We ran GGA-PBE on HfMoN3V in No. 156 (at a pressure of 4.5 GPa) and found that its lattice constant a is 3.179 Å, its lattice constant c is 7.117 Å, its density is 9.796 g/cm³ and its mean distance to the nearest neighbour is 2.085 Å.
When Bi2I3P3Sb2 in No. 8 is calculated with r²SCAN (remark: doubtful: it includes the strain energy of another functional's geometry), the energy of formation is 0.12 eV/atom.
We ran PET-OMat-S (machine-learned potential) on Al2As7Ga2In3 in No. 160 (-1% equibiaxial strain in (0001)) and found that its energy relative to the unstrained cell is 2.038 meV/atom and its mean in-plane stress, positive in tension is -1.256 GPa.
We ran GGA-PBE on ordered Cd0.5Zn0.5WO4 in No. 3 (remark: doubtful) and found that its hole mass (harmonic mean over directions) is 1.111 m_e.
When ordered ZnGe1.5Sn1.5O4 in No. 99 is calculated with rev-vdW-DF2, the density is 5.339 g/cm³, the mean distance to the nearest neighbour is 2.097 Å, the lattice constant a is 3.806 Å, the lattice constant c is 17.88 Å and the mean distance from the Ge site to its 4 nearest neighbours is 2.137 Å.
When a 2D form of ZrS2 (zirconium disulfide) (uniaxial Δa/a0 = +1.5%, with a the shortest lattice vector) is calculated with r²SCAN, the calculated smallest direct gap is 1.937 eV.
We ran HSE on a 2D form of ordered InSe0.5S0.5 (biaxially strained in plane by -1.2%) and found that its calculated band gap is 2.88 eV.
When Ge2TaTi in No. 25 is calculated with GGA-PBE, the density is 9.328 g/cm³, the mean distance to the nearest neighbour is 2.737 Å, the lattice constant a is 3.007 Å, the lattice constant b is 4.253 Å, the lattice constant c is 5.206 Å and the mean distance from the Ge site to its 12 nearest neighbours is 2.876 Å.